Q: What does r2SCAN give for K₄TiO₄ (space group P1̄, triclinic)?
A: The cell volume per atom is 18.9 Å³/atom.

Q: What does r²SCAN+rVV10 give for K2TaCl4F2 (space group C2/m)?
A: The cell volume per atom is 23.3 Å³/atom.

Q: What does r2SCAN give for SrMg₂Sn₂ (space group P2₁/m, monoclinic)?
A: The cell volume per atom is 28.0 Å³/atom.

Q: What does r²SCAN+rVV10 give for Na₃Nd₂AcTe₆ (space group C2/m, monoclinic)?
A: The cell volume per atom is 34.0 Å³/atom.

Q: What does r²SCAN+U give for W2(PO4)3 (space group P21/c)?
A: The cell volume per atom is 13.2 Å³/atom.

Task: estimate the r²SCAN+rVV10 result for In₂TaBr₈ (space group P1̄, triclinic).
Answer: cell volume per atom 32.4 Å³/atom

Q: What does r2SCAN give for Th₂SbON (space group I4̄m2, tetragonal)?
A: The cell volume per atom is 21.2 Å³/atom.

Task: estimate the r2SCAN result for Nb2RhIr3 (space group Cmmm).
Answer: cell volume per atom 15.2 Å³/atom